SrPbTeO6 (space group P312) by DFT (LDA) => harmonic average of the effective mass of holes over crystal directions 4.236 m0
Cd2MgSeTe2 (space group Imm2) by DFT-r2SCAN => harmonic average of the effective mass of holes over crystal directions 0.312 m0, arithmetic mean of the Voigt and Reuss shear moduli 14.76 GPa, VRH-averaged elastic modulus E 39.73 GPa, Poisson's ratio (Hill) 0.346, longitudinal wave velocity of the polycrystalline aggregate 3.538 km s⁻¹